compound  space group  method  result
trigonal PbCm2Br2  P-3m1, no. 164  r2SCAN+rVV10  total moment μ_tot 0.00 μB per formula unit
monoclinic Rb3CmBr6  P2_1/c, no. 14  r2SCAN+rVV10  total moment μ_tot 7 μB per formula unit; magnetization 0.21 T
monoclinic Li3Cm(BO3)2  P2_1/c, no. 14  r²SCAN  total moment μ_tot 0.00 μB per formula unit
NaSrCmWO6  F-43m  r²SCAN  total moment μ_tot 0.00 μB per formula unit
monoclinic CmIO5  C2/c, no. 15  r²SCAN  total moment μ_tot 0.00 μB per formula unit
monoclinic Cm5Ru2O12  C2/m, no. 12  r²SCAN  total moment μ_tot 0.00 μB per formula unit
orthorhombic FrCm2Cl8  Cmmm, no. 65  r2SCAN+rVV10  total moment μ_tot 0.00 μB per formula unit
BiMnFeCmO6  P21  r2SCAN+U  total moment μ_tot 0.00 μB per formula unit
triclinic NaMnCm3Ti3O12  P1, no. 1  r2SCAN+U  total moment μ_tot 0.00 μB per formula unit
orthorhombic Cm3PS2  Immm, no. 71  r²SCAN  total moment μ_tot 0.00 μB per formula unit
hexagonal CuCm3SnS7  P6_3, no. 173  r²SCAN  total moment μ_tot 7 μB per formula unit; magnetization 0.31 T
orthorhombic CeCmZr2O7  Imma, no. 74  r2SCAN+U  total moment μ_tot 0.00 μB per formula unit
BiCm3Sn4O14  R-3m  r²SCAN  total moment μ_tot 7 μB per formula unit; magnetization 0.27 T
orthorhombic Cm2SnS5  Pbam, no. 55  r²SCAN  total moment μ_tot 0.00 μB per formula unit
trigonal Na2CmF6  P-3, no. 147  r²SCAN  total moment μ_tot 6 μB per formula unit; magnetization 0.63 T
orthorhombic K2CmF6  Immm, no. 71  r²SCAN  total moment μ_tot 6 μB per formula unit; magnetization 0.47 T
tetragonal Cm2PoO2  I4/mmm, no. 139  r²SCAN  total moment μ_tot 0.00 μB per formula unit
monoclinic Cm5O4(SeO3)2Cl3  C2/m, no. 12  r²SCAN  total moment μ_tot 0.00 μB per formula unit
monoclinic Eu2CmTaO6  P2_1/c, no. 14  r²SCAN  total moment μ_tot 7 μB per formula unit; magnetization 0.57 T
tetragonal Cu2CmO4  I4_1/a, no. 88  r2SCAN+U  total moment μ_tot 0.00 μB per formula unit
tetragonal Ra2Cu2CmNbO8  P4/mmm, no. 123  r²SCAN  total moment μ_tot 0.00 μB per formula unit
trigonal Li3CmSb2  P-3m1, no. 164  r²SCAN  total moment μ_tot 7 μB per formula unit; magnetization 0.62 T; spin polarization at the Fermi level 100 %
tetragonal YCmV2O8  I-4m2, no. 119  r²SCAN  total moment μ_tot 7 μB per formula unit; magnetization 0.49 T
triclinic MnCmGeO5  P-1, no. 2  r2SCAN+U  total moment μ_tot 3 μB per formula unit; magnetization 0.35 T